DFT results

LDA predicts that tetragonal Al4CoIr5 in #123 (remark: doubtful: it includes the strain energy of another functional's geometry) has a ΔH_f of -0.67 eV per atom. r2SCAN predicts that monoclinic AlGa2InP2N2 in #3 (uniaxial [010] strain of +1%) has an atomic volume of 16.4 Å³/atom. r2SCAN predicts that orthorhombic V2TaSi6 in #21 ((001) plane strained biaxially by +1.5%) has an atomic volume of 13.6 Å³/atom. SOGGA11 predicts that hexagonal AgCa2LiP2 in #187 has an elastic tensor component C13 of 22.99 GPa, an elastic tensor component C33 of 68.36 GPa, an elastic tensor component C44 of 32.22 GPa, a polycrystalline Poisson's ratio ν (Hill average) of 0.229, a polycrystalline longitudinal elastic wave velocity v_l of 5.373 km s⁻¹ and a speed of sound (shear waves, polycrystal) of 3.184 km s⁻¹. optB88-vdW gives InAl2C in P63/mmc (at 6 GPa) an atomic volume of 14.6 Å³/atom. PBEsol gives Co3GeSi in Cmcm (-1.6% biaxial strain in the (001) plane) an atomic volume of 11.5 Å³/atom. r2SCAN+D3(BJ) predicts that rhombohedral SnTiZrS6 in #148 (ordered R-3 structure with 100% unlike-atom pairs) has an average electron effective mass of 0.76 mₑ. HSE06 gives rhombohedral ordered Mg0.375Hg0.625S in #160 (at p = 1 GPa) a calculated energy band gap of 1.32 eV. LDA gives FeAlSi2 in Cmcm a density of states within about 0.2 eV of the Fermi energy of 0.368 states/eV per atom. SCAN predicts that YCoIn5 in P4/mmm has a calculated energy band gap of 0.00 eV. r2SCAN predicts that tetragonal Ga4CuPd3La2 in #115 (uniaxial [100] strain of -2.4%) has an atomic volume of 19.2 Å³/atom. LDA predicts that HfPdAu in I4mm has a density of states within about 0.2 eV of the Fermi energy of 0.366 states/eV per atom and a Fermi-surface average of v_F of 5.608 10⁵ m/s. r2SCAN gives tetragonal AgAlBa2O4 in #123 an arithmetic mean of the Voigt and Reuss shear moduli of 43.55 GPa, a Young's modulus E in the Hill approximation of 114.4 GPa, an elastic tensor component C11 of 156.5 GPa, an elastic tensor component C12 of 86.32 GPa and an elastic tensor component C13 of 68.45 GPa. PBEsol gives tetragonal Ti4CaBa3O10 in #139 a calculated energy band gap of 0.00 eV. LDA gives trigonal CuNiCo in #156 an atomic volume of 10.3 Å³/atom. r2SCAN predicts that NbPd3Zn2 in P4/mmm has a density of states within about 0.2 eV of the Fermi energy of 0.376 states/eV per atom.